Simulation summary

Calculations on KRb2Ag3Sb2 (R-3m, no. 166) with PET-MAD-S 1.6 (machine-learned potential) yield a volume of 33.6 Å³ per atom.